Crystal & Space group & Method & G [GPa] & E-modulus [GPa] & experimental value \\
\hline
Cs₈Au₈OsI₁₅Br₈ & Cm, monoclinic & r²SCAN+rVV10 & 5 & 14 & - \\
TeO$_{2}$ & No. 19 & r²SCAN+rVV10 & 34 & 76 & TeO2 (P41212): Young's modulus = 45 GPa; TeO2 (paratellurite, P41212): shear modulus = 19 GPa (298 K, isotropic average) \\
W$_{2}$AlB$_{2}$ & No. 127 & DFT (r2SCAN) & 174 & 439 & - \\
TiVI$_{6}$ & No. 146 & DFT (r2SCAN) & 7 & 17 & - \\